First-principles data

Task: estimate the rev-vdW-DF2 result for RuH$_2$(PF$_3$)$_4$ adsorbed on O-precovered Ru(0001) with 7.5 O atoms per nm² (slab cell with a surface area of 1.59 nm²) (remark: an adsorbed state may be short-lived; it may split as it lands).
Answer: longest intra-adsorbate Ru-H bond length 1.87 Å